Compound, Space group, Method, Density of electronic states g(E) within roughly 0.4 eV on either side of the Fermi level [states/eV per atom]
TiN, "P-62m, #189", DFT-LDA, 0.684